Computed values

Task: estimate the DD-r²SCAN result for Ga on Sn's site in rutile SnO2 (space group P42/mnm) (net spin 1 μB at charge 0 and 0 μB at charge -1).
Answer: acceptor ionization energy (0/-) 1.36 eV and charge-state transition level (0/-) under the CBM 2.63 eV

Q: What does PBE0-D3(BJ)/SMD//B3LYP-D4 give for the aqueous cleavage of the Ge-Si bond of Ge(OH)-Si at a corner of a ten-atom cage cut from silicon and capped with H, as on a (111) face, with Si elsewhere (a cluster model of SiGe) by HF (3 further explicit waters, etchant at 1 mol/L, direct path with no adduct) (remark: this method missed its lab check; the change with temperature is unreliable; ωB97M-V's barriers for Ge and SiGe are far above those from measured etch rates)?
A: The base-10 logarithm of the per-bond Eyring rate in s⁻¹ at 80 °C and an etchant concentration of 1 mol L⁻¹ is -11.4.

Q: What does PBEsol on HSE06 geometries give for C on O's site in hexagonal La2O3 (space group P-3m1) (charge 0, spin 1, on the O site with 6 La at a mean 2.73 Å, about C2h symmetry, nucleus: O with 4 La at 2.36 to 2.43 Å, 4.6 Å from the atom with the most spin, mean of 4 alike)?
A: The ¹⁷O hyperfine coupling (Axx + Ayy + Azz)/3 is -0.43 MHz, the A_dip(¹⁷O) (A∥ = A_iso + 2A_dip) is -0.34 MHz, the ¹⁷O quadrupole coupling constant is -0.52 MHz and the Voronoi spin population of the atom is 0.004 electrons.

Q: What does r²SCAN + one-dimensional multiphonon theory with HSE06 coupling give for Ga on Al's site next to a vacancy of O in alpha-Al2O3 (space group R-3c) (net spin 0 μB at charge 0 and 1 μB at charge -1) (remark: the carrier changes its orbital on the way; from an extrapolated curve; such values missed their lab check badly, and real capture can be far faster)?
A: The electron capture cross section by direct multiphonon emission at 300 K for the defect in charge state 0 is 6.3e-17 cm².

Q: What does optB88-vdW//rev-vdW-DF2 give for the reaction Ru(cymene)(tmm)* → Ru(cymene)* + tmm* on Ru(0001) precovered with 5.0 O per nm² (1.59 nm² cell, cymene: p-cymene, tmm: trimethylenemethane) (remark: the same calculation in rev-vdW-DF2 missed its lab check on clean surfaces' barriers; the path may rise further; only an estimate, as no saddle converged)?
A: The forward activation barrier from the adsorbed reactant is 1.37 eV.

Task: estimate the r²SCAN result for substitution of Ti by Ni at the coherent interface formed by C54 TiSi₂(001) and the O-terminated (0001) surface of α-quartz SiO₂ (one solute atom per 0.59 nm², matched at 1:1 surface cells, rotated by 0.1°, SiO2 strained by -2.9% and -3.4%, with a the shortest axis and c the longest) (remark: not checked against measurements; an idealized interface, with no sites tried inside the SiO2; the host has moments that may be an artifact; the conductor would break within itself first; the fracture surfaces are metastable; the bare oxygen-rich face may have a lower form).
Answer: energy to move a solute from a substitutional site in bulk TiSi₂ to the TiSi₂ fracture surface (negative if bound) -2.79 eV

Q: What does r²SCAN+rVV10 give for a surface Si atom (bonded to 4 N, and to N of the adsorbate; 1.5 Å below the adsorbate-free surface's top heavy atom) beside intact adsorbed pyridine on amorphous Si₃N₄ surface with F and NH densities of 4.3 and 4.3 nm⁻², respectively (coverage 0.86 per nm²) (remark: one small patch, and a learned potential made the glass; the surface is metastable, as it has a lower form)?
A: The smallest bonded Si–N distance is 1.74 Å, the length of the longest silicon–nitrogen bond is 1.85 Å and the length of the Si-N bond to the adsorbed species is 2.12 Å.

Task: estimate the optB88-vdW on rev-vdW-DF2 geometries result for an ordered monolayer of the thiol C11H25NS (R-SH → RS* + ½ H2, R = 11-aminoundecyl) on bare Ir(111) (5.24 molecules per nm², 1 per cell) (remark: this kind of calculation missed its lab check; such changes were mostly too negative; noisy by about 0.05 eV).
Answer: change in work function after coating (Δφ) -2.61 eV

Task: estimate the transition-state theory on PBEsol with r²SCAN+rVV10's prefactor result for the isolated Sb adatom on Al(111) at an A step (square microfacet) (remark: the same calculation in r2SCAN+rVV10 missed its lab check on barriers).
Answer: terrace diffusion hop rate per path at 25 °C 1.2e+09 s⁻¹, terrace diffusion hop rate per path at 100 °C 5.6e+09 s⁻¹, terrace diffusion hop rate per path at 250 °C 3e+10 s⁻¹ and terrace diffusion hop rate per path at 400 °C 7.8e+10 s⁻¹

Q: What does r²SCAN ΔSCF on HSE06 geometries give for an O atom (bonded to 2 Al at 1.76 to 1.79 Å and 1 Ga at 2.06 Å; 2.5 Å from the defect's centre; 1.1 Å into the amorphous Al2O3 from the interface at the Ga face (0001) of Al0.25Ga0.75N) at an O vacancy (charge +2; 3.0 Å into the amorphous Al2O3 from the interface at the Ga face (0001) of Al0.25Ga0.75N) in a stack of Al2O3 on Al0.25Ga0.75N(0001) (remark: atoms' shifts narrowly missed their lab check; one small model of the interface; the glass has partly ordered)?
A: The ΔEB(O 1s) referenced to the average line position inside the a-Al₂O₃ layer without the defect is 0.91 eV.

Q: What does r²SCAN give for a Zn atom (bonded to 4 O; 3.42 Å from the defect) at an O vacancy with one H 2.2 Å away (charge -1; as H on metal; the missing O was bonded to 2 In and 2 Ga; the metals nearest to the vacant site are In at 1.5 Å, Zn at 1.7 Å, In at 2.3 Å, Ga at 2.8 Å and Ga at 3.7 Å) in non-crystalline In–Ga–Zn oxide with [In]:[Ga]:[Zn] = 4:2:3 (remark: not checked against measurements; a learned potential made the glass; metals trap two of the electrons, and in HSE06 such forms are almost never as stable as charge +1; without the cell's charged background, about 0.2 eV higher per unit of positive charge; with the core hole its sign may differ)?
A: The initial-state Zn 1s core-level binding energy shift relative to the Zn average in the defect-free film is 0.16 eV and the Zn 1s binding energy shift without final-state effects, relative to the same atom in the absence of the defect is 0.21 eV.

Q: What does r²SCAN+rVV10 give for the Hf(0001)/w-Zn₀.₆₇Mg₀.₃₃O(0001)/Hf(0001) junction in short circuit (8 cation planes thick, ordered alloy with zigzag chains of the rarer cation, hcp Hf strained to fit the film, single domain, at the interface that the polarization points toward) (remark: not checked against measurements; an interface reacted; the film reconstructed here)?
A: The surface density of contacts between the film's Mg and the electrode's Hf is 11.0 per nm², the d_min(Mg_film–Hf_electrode) is 3.40 Å and the mean interfacial bond length between film Mg and electrode Hf is 3.42 Å.